Simulation summary

## pristine molybdenum (110) substrate, surface Mo atom (bonded to 10 Mo, and to Si of the adsorbate; level with the adsorbate-free surface's top heavy atom) beside intact adsorbed SiCl2, at a coverage of 0.89/nm²
PBEsol ΔSCF on r2SCAN+rVV10 geometries results
remark: its lab check passed, but had no case like this; at best metastable, as a reacted form is lower
core-level Mo 3d5/2 binding energy (from the Fermi level, calibrated to one measured line): 227.61 eV
core-level Mo 3d5/2 binding-energy shift (relative to the substrate's own line): -0.29 eV

## initially bare ZrN(100), after replacing 9.5 N per nm² by 3 F each, 0.84 nm² cell
rev-vdW-DF2//r2SCAN+rVV10 results
remark: a rebuilt layer, which a real surface needn't reach; its electronic state is in doubt
work function: 5.39 eV
change in work function from the unmodified surface: 2.67 eV

## pristine VN(100), recoil ejection of N from the surface, N sitting 0.09 Å below the top atom, 5-fold coordinated to substrate V, kicked straight out along the normal, lateral cell area 0.67 nm², 0 K
RPBE on r2SCAN geometries results
remark: not checked against measurements
frozen-atom removal energy (to take neutral N far away with every atom frozen): 6.67 eV

## pre-reactive complex for the protonolysis reaction Nb(OH)3F2 + H2O → Nb(OH)4F + HF in the gas phase, in the singlet electronic state
PBE0-D3(BJ)//ωB97X-D3(BJ) results
remark: not checked against measurements
enthalpy at 298 K relative to the separated reactants: -46.7 kJ/mol

## clean platinum (111) surface, reaction Et* + H* → C2H6 (ligand's removal by adsorbed hydrogen; following C2H6 → Et* + H*), surface cell area 1.07 nm²
transition-state theory on r2SCAN+rVV10 results
remark: not checked against measurements; its electronic state is in doubt
log10 of the rate constant of crossing the barrier in s⁻¹ (100 °C): 1.2
log10 of the rate constant of crossing the barrier in s⁻¹ (200 °C): 3.8
log10 of the rate constant of crossing the barrier in s⁻¹ (300 °C): 5.5
log10 of the rate constant of crossing the barrier in s⁻¹ (400 °C): 6.6

## HF on η2-CuAl(001) with mixed Al/Cu termination (cell axes ordered b < c < a)
r2SCAN+rVV10//rev-vdW-DF2 results
remark: the same calculation in rev-vdW-DF2 missed its lab check on binding energies
harmonic free energy of adsorption at 10 Pa (200 °C): 0.51 eV
harmonic free energy of adsorption at 10 Pa (300 °C): 0.72 eV
harmonic free energy of adsorption at 10 Pa (400 °C): 0.93 eV

## O interstitial near the amorphous HfO2/amorphous Al2O3 interface, at a depth of 1.7 Å in amorphous Al2O3 from interface 1, bonded to 2 Al + 1 Hf for q = +2 and to 3 Al for q = -2
DFT-r2SCAN results
remark: one site in one model; shallow levels aren't counted; includes a wider rearrangement of the stack; the defect moves or rebonds away from this site; its depth differs with its charge
stable charge with the Fermi level at the VBM of amorphous HfO2: 2 e
stable charge with the Fermi level at the CBM of amorphous HfO2: -2 e

## MgF2 (110), ligand transfer F* + SnCl4 → Cl* + SnFCl3, which hands Cl to a top Mg atom (originally bonded to 5 F), surface unit cell of 1.58 nm²
r2SCAN+rVV10 results
remark: the product has a lower form
zero-point correction to the reaction energy (from the separated reactants to the separated products): 0.00 eV

## Br-doped cubic ZnS (F-43m) with 6.25% of the S sites substituted (1.6×10²¹ cm⁻³), neutral dopants in a periodic supercell, undoped r2SCAN lattice parameters
DFT-r2SCAN results
remark: not checked against measurements
change from spin-orbit coupling in the Fermi level's depth in the band (undoped host with as many electrons in rigid bands): 0.000 eV

## Ru(0001) with a quarter monolayer of atomic oxygen adsorbed at hcp hollows in a (2×2) arrangement, surface Ru atom (bonded to H, O and 9 Ru; 1.1 Å below the adsorbate-free surface's top heavy atom) beside the adsorbed product of the step MeOH → OMe* + H* (MeOH dissociates at a bond to H), at a coverage of 0.99/nm²
r2SCAN+rVV10 results
remark: the product may have lower forms
bond length Ru-H: 1.90 Å
bond length Ru-O: 2.01 Å
shortest bond length Ru-Ru: 2.59 Å
longest bond length Ru-Ru: 2.82 Å

## Ni3Si in Pm-3m, Cu on Si's site
DFT-r2SCAN results
remark: not checked against measurements
solution energy (against bulk Cu and bulk Si): 2.22 eV

## O/H-Ge(111) (one H atop every surface Ge, 7.2 O per nm²), reaction O(g) → O(surface), surface unit cell of 1.25 nm²
HSE06//r2SCAN+rVV10 results
remark: r2SCAN+rVV10 missed its lab check on metals
mean reaction energy (from zero up to this coverage): -5.21 eV

## BCl3 on unpassivated amorphous HfO2, adsorbed without dissociation, 0.84/nm²
ωB97M-V//r2SCAN+rVV10 results
remark: not checked against measurements; one small patch, and a learned potential made the glass; at best metastable, as a reacted form is lower in r2SCAN+rVV10
adsorption energy (negative if bound): -2.39 eV

## W(C6H6)2(g) = W(s) + 2 C6H6(g)
r2SCAN+rVV10//rev-vdW-DF2 results
remark: this method missed its lab check, putting depositions too far uphill
electronic reaction energy: -2.58 eV
reaction free energy with each gas at 1 bar (200 °C): -3.31 eV
reaction free energy with each gas at 1 bar (300 °C): -3.47 eV
reaction free energy with each gas at 1 bar (400 °C): -3.62 eV

## In-Ga-Zn oxide (amorphous, 5:1:6 metal atomic ratio), O atom (bonded to 3 In and 1 Zn at 2.01 to 2.36 Å), defect-free, melt-quenched sample 7
LAK on r2SCAN geometries results
remark: such values missed their lab check; a learned potential made the glass
quadrupole coupling C_Q of ¹⁷O: -1.55 MHz

## H interstitial near the interface of a-Al2O3 and the (-201) face of β-phase Ga2O3, depth of 4.7 Å in amorphous Al2O3 from interface 1, 1 O neighbor(s) in charge state +1, 2 Al neighbor(s) in charge state -1
DFT-HSE06 results
remark: one site in one model
net spin moment (charge state -1): 0.00 μB
length of the H atom's shortest bond, to Al (charge state -1): 1.749 Å
intrinsic atomic orbital (IAO) charge of the H atom (charge state -1): -0.28 e

## TiAlN2 in I4_1/amd, vacancy-mediated Pd diffusion, ordered compound, not a random alloy, X_N–V_N pair (X = migrating atom)
DFT-r2SCAN results
Bader charge of Pd (at the transition state): -1.44 e
magnetic moment of Pd (at the transition state): 0 μB
relaxation volume (at the transition state): 19.2 Å³
shortest Pd-Al distance (at the transition state): 2.28 Å
shortest Pd-Ti distance (at the transition state): 2.30 Å
shortest Pd-N distance (at the transition state): 2.60 Å

## NH2/NH-terminated β-Si3N4(0001) (6.0 NH2 nm⁻², 6.0 NH nm⁻²), band of the antisymmetric Hf-N stretch of NH2 bonded to Hf (2 modes per cell) at the reacting site after the step N-HfCl(NH2)2* + NH3 → N-Hf(NH2)3* + HCl (earlier: HfCl4 binds at N-H and loses Cl as HCl, then NH3 replaces the grafted group's Cl with NH2, releasing HCl (twice)), 1.5 nm² supercell
rev-vdW-DF2 results
remark: the product may have lower forms
mean length of the stretching bonds: 2.110 Å

## half-cell reaction [Ni(NH3)5(H2O)]³⁺(aq) + e⁻ ⇌ [Ni(NH3)5(H2O)]²⁺(aq)
ωB97M-V/SMD//B3LYP-D4 with no outer waters and a literature proton hydration energy results
remark: this method missed its lab check; the method's mean absolute error on like measurements is 0.49 V
standard reduction potential vs SHE: 1.96 V

## a-SiO2 with 4.1 surface OH sites per nm², loss peak (mostly the O-H stretch of hydrogen-bonded OH bonded to Ru and Si) in the infrared difference spectrum (after less before, reacting groups only, field normal to the surface, 20 cm-1 line width) of the step O-H* + O-Ru(C5H5)* → (O)2Ru* + CpH (earlier: RuCp2 binds at O-H and loses Cp as CpH), 1.5 nm² supercell
r2SCAN+rVV10 results
remark: such values missed their lab check in r2SCAN+rVV10; one small patch, and a learned potential made the glass; the product may have lower forms
harmonic wavenumber: 3362 cm-1

## rearranged bare m-ZrO2 (001), recoil ejection of O from the surface, O recoil perpendicular to and away from the surface, outermost site, 2 O–Zr surface bonds, cell area 1.07 nm², 0 K
DFT-r2SCAN results
mean length of its O-Zr bonds to the surface (before the kick): 1.96 Å
Bader charge of the kicked O (before the kick): -1.21 e
mean Bader charge of the Zr bonded to it (before the kick): 2.58 e

## orthorhombic (Pca2_1) ZrO2(001) ferroelectric capacitor with Ti-terminated TiN(111) electrodes at zero bias, 8 cation planes thick, rock-salt TiN strained to fit the film, abrupt single-domain model, polarization counted from cubic fluorite, with 1/2 N added for each outermost cation at its top interface, polarized away from the top interface
RPBE on r2SCAN+rVV10 geometries results
remark: not checked against measurements; includes any change in the interface's reconstruction
energy change from the stoichiometric interface (relative to N2 at 0 K, uncorrected): -2.87 eV per N added

## A-lanthana, substitutional Mn impurity at the La site (Mn_La), charge 0, spin 2, about C1 symmetry, nucleus: O with 3 La at 2.28 to 2.34 Å, 3.15 Å from the atom with the most spin
DD-PBE0 on HSE06 geometries results
isotropic ¹⁷O hyperfine coupling a: -1.59 MHz
axial ¹⁷O hyperfine coupling b (A∥ = a + 2b): -0.76 MHz
quadrupole coupling eQVzz/h of ¹⁷O: 1.08 MHz
net spin on the atom (in its Voronoi cell): 0.014 electrons

## Si(110) surface with all other sites capped by H, band of the wag of H bonded to B and Ge (mixed with the rock of BH2 bonded to two Ge; twist of BH2 bonded to two Ge; one mode per cell) at the reacting site after the step B2H6(g) → BH3* + BH3(g) (at two bonded surface atoms (bare Ge and bare Ge)), 1.3 nm² supercell
rev-vdW-DF2 results
remark: not checked against measurements; the product may have lower forms
infrared intensity (per cell, field normal to the surface): 0.0 km/mol

## oxygen interstitial (O_i) in low-density amorphous InGaZnO4, density 5.53 g/cc, per-site values, averaged
HISS + transition-state theory with r2SCAN prefactors results
remark: a learned potential made the glass; not checked against measurements; it may sooner change its charge at most sites; a lower hop is often missed
log10 of the lowest-barrier hop's rate per second (charge 0, the O-O bond passes to another pair of O, at 100 °C): -12.2
log10 of the lowest-barrier hop's rate per second (charge 0, the O-O bond passes to another pair of O, at 250 °C): -4.9
log10 of the lowest-barrier hop's rate per second (charge 0, the O-O bond passes to another pair of O, at 400 °C): -0.9

## In-Ga-Zn oxide (amorphous, 1:3:2 metal atomic ratio), O atom (of those within 4 Å) whose 1s level changes most at an O vacancy holding one H (charge -1; with two electrons trapped on metals)
HSE06 on r2SCAN geometries results
remark: such values missed their lab check; a learned potential made the glass; some sites may ionize in a larger cell; some sites aren't minima in HSE06; some sites include a lasting rearrangement of the glass; most sites are probably less stable than at charge +1
size of the quadrupole coupling C_Q of ¹⁷O (mean over 26 sites): 4.36 MHz
size of the quadrupole coupling C_Q of ¹⁷O (lowest of 26 sites): 2.07 MHz
size of the quadrupole coupling C_Q of ¹⁷O (highest of 26 sites): 6.49 MHz
scatter (1σ) of the size of the quadrupole coupling C_Q of ¹⁷O (over 26 sites): 1.17 MHz
size of the quadrupole coupling C_Q of ¹⁷O (mean over the 7 sites where it's bonded to 2 Ga and 1 Zn): 5.07 MHz
size of the quadrupole coupling C_Q of ¹⁷O (mean over the 3 sites where it's bonded to 1 Ga and 2 Zn): 5.32 MHz

## Ti2AlC in P6_3/mmc, substitutional Be impurity at the C site (Be_C)
RPBE on r2SCAN geometries results
remark: not checked against measurements
solution energy (against bulk Be and diamond): 4.12 eV

## In-Ga-Zn oxide (amorphous, 1:1:4 metal atomic ratio), O atom (bonded to 1 Ga and 2 Zn; 2.91 Å from the defect) at an O vacancy with one H 2.9 Å away (charge -1; as H on metal; the missing O was bonded to 4 Zn; the metals nearest to the vacant site are Zn at 1.1 Å, Zn at 1.6 Å, Zn at 2.2 Å, Zn at 3.2 Å and Zn at 3.3 Å)
DFT-r2SCAN results
remark: not checked against measurements; a learned potential made the glass; metals trap two of the electrons, and in HSE06 such forms are almost never as stable as charge +1; includes a lasting rearrangement of the glass; without the cell's charged background, about 0.2 eV higher per unit of positive charge; with the core hole its sign may differ
initial-state O 1s binding-energy shift (relative to its element's mean in the defect-free film): -0.06 eV
initial-state O 1s binding-energy shift (relative to the same atom without the defect): 0.09 eV

## perovskite SrTiO3 with 4 Ca for Sr in 8 formula units, one quasi-random cell, (111) film at +2% biaxial strain, space group P1
HSE06 on r2SCAN+rVV10 geometries results
remark: not checked against measurements
computed band gap: 3.65 eV

## Ba-doped antipolar orthorhombic Pbca ZrO2 with 6.25% Ba on the cation sites and 3.12% charge-compensating O vacancies on the O sites, εxx = εyy = +2% referred to the polar phase's (111) plane, this phase's own lowest-energy orientation, one SQS realization, Zr30Ba2O62
r2SCAN+rVV10 results
volume per cation site: 35.22 Å³
mean in-plane stress (positive if tensile): 6.2 GPa

## a free-standing (201) film of 8 cation layers cut from antipolar orthorhombic (Pbca) Hf0.5Zr0.5O2, indexed on a 10.0 × 5.2 × 5.1 Å cell, Hf and Zr in alternate planes, with 6 H2O taken up on each face per 75 Å² cell
r2SCAN+rVV10 results
remark: not checked against measurements; some molecules are loosely bound and turn easily; sensitive to the arrangement of H
mean bond length of O bound to 3 cations (at the face with the higher vacuum level): 2.10 Å
mean Bader charge of O bound to 3 cations (at the face with the higher vacuum level): -1.31 e
mean bond length of OH bound to 1 cation (at the face with the higher vacuum level): 2.04 Å
mean Bader charge of OH bound to 1 cation (at the face with the higher vacuum level): -0.68 e
mean bond length of OH bound to 2 cations (at the face with the higher vacuum level): 2.17 Å
mean Bader charge of OH bound to 2 cations (at the face with the higher vacuum level): -0.69 e

## wurtzite ZnO in P63mc, Co on Zn's site, neutral, 3 unpaired electrons, 1e20 defects/cm³, 300 K, relaxation-time approximation
r2SCAN + T-matrix and Boltzmann transport results
remark: this method missed its lab check; leaves out scattering by the defect's spin or reorientation; the change in the bonds probably reaches beyond the atoms calculated
phonon frequency (below which 50% of the heat is carried): 2.2 THz
phonon mean free path (below which 50% of the heat is carried): 110 nm